First-principles data

We ran rev-vdW-DF2//r2SCAN+rVV10 on the reaction [C6H5FN]* + HfCl4 → Cl* + [C6H5FN]HfCl3 at a full inhibitor layer of FC6H4NH2 (bound by FC6H4NH2 + OH* → C6H5NF* + H2O; 3.3 per nm²), less one molecule per cell, on amorphous HfO2 surface bearing 6.7 OH groups per nm² (1.19 nm² supercell) (remark: not checked against measurements; one patch of a glass that a learned potential made) and found that its reaction energy (from the separated reactants to the separated products) is -0.05 eV.